Simulation summary

At the rev-vdW-DF2 level, the band of the Si-O stretch of OH bonded to Si (mixed with the bend of OH bonded to Si; motion of the slab's own bonds; the higher in wavenumber of 2 such; one mode per cell) at the reacting site before the step O-HfCl2(OH)* + H2O → O-HfCl(OH)2* + HCl (earlier: HfCl4 binds at O-H and loses Cl as HCl, then H2O replaces the grafted group's Cl with OH, releasing HCl) on SiO$_{2}$(101) (α-cristobalite, 4.9 single silanols/nm²) (1.6 nm² cell) (remark: not checked against measurements) shows a per-cell infrared absorption intensity for light polarized normal to the surface of 0.5 km/mol.